Calculated properties

crystal; space group; case; method; work function [eV]; experiment
Zr₆MnTe₂; P6̄2m, hexagonal; (101̄0) surface; r2SCAN; 3.51; -
ZrBe₂C₂; P3̄m1, trigonal; (011̄1) surface; r2SCAN+rVV10; 3.76; -
TaPtCu; Pnma; (011) surface; r2SCAN; 3.92; -
Pd₂CoSi; Pnma, orthorhombic; (031) surface; r2SCAN; 4.77; -
RhBi2; P21/c; (100) surface, another cut; r2SCAN+rVV10; 4.46; -
CsFeSe₂; C2/c, monoclinic; (111) surface; r2SCAN+rVV10; 4.02; -
V₂MoIn; Fm3̄m, cubic; (100) surface; r2SCAN; 4.08; -
TaSbAs; C2/m, monoclinic; (101̄) surface; r2SCAN; 5.02; -
ScFe₂; Fd3̄m, cubic; (210) surface; r2SCAN; 3.59; -
V₂Mn₂C₃; R3̄m, rhombohedral; (0001) surface; r2SCAN; 4.49; -
Y₁₂FeCo₄Pb; Immm, orthorhombic; (110) surface; r2SCAN; 3.44; -
dichromium nitride (Cr₂N); P3̄1m, trigonal; (213̄1) surface; r2SCAN; 4.12; Cr2N (P-31m): work function 3.45 eV (film, 298 K, ion-plasma coating on steel, glow-discharge cleaned, contact potential difference)